First-principles data

We ran r2SCAN+rVV10 on Sn₃S₄ (C2/m) and found that its rate of change of the band gap with pressure is -93.9 meV/GPa, its theoretical change in band gap per unit volumetric strain is 3.21 eV, its theoretical dE_g^dir/d ln V is 3.21 eV and its bulk modulus is 34.2 GPa.

When CsKAuSb (P2₁/m) is calculated with r2SCAN+rVV10, the rate of change of the band gap with pressure is 67.1 meV/GPa, the theoretical change in band gap per unit volumetric strain is -1.27 eV, the theoretical dE_g^dir/d ln V is -0.55 eV and the bulk modulus is 18.9 GPa.